DFT results

1. PdAu (R-3m), (01-12) surface: RPBE work function φ 5.13 eV
2. rhodium silicide(011) surface (P21/c): DFT (r2SCAN) work function φ 5.09 eV
3. BaIn4 (I4/mmm), (101) surface: DFT (r2SCAN) work function φ 3.00 eV
4. Cu3Sr2Ge5(021) surface (Ibam): DFT (r2SCAN) work function φ 3.80 eV
5. L12 YAl3 (Pm-3m), (111) surface: DFT (r2SCAN) work function φ 4.11 eV
6. Zr2Nb3Re (R-3m), (01-12) surface: DFT (r2SCAN) work function φ 3.56 eV
7. AlCoMn2(110) surface (F-43m): DFT (r2SCAN) work function φ 4.77 eV
8. Sc5GeTe4 (C2/m), (101) surface: DFT (r2SCAN) work function φ 3.33 eV